At the r2SCAN+rVV10 level, Ca3PtSn3Bi2 [P-62m] shows a formation energy from the elements of -0.7 eV atom⁻¹. At the r²SCAN level, trigonal Rb$_2$Cd$_2$Si$_2$O$_7$ [P$\bar{3}$1m, No. 162] shows a formation energy from the elements of -2.3 eV atom⁻¹.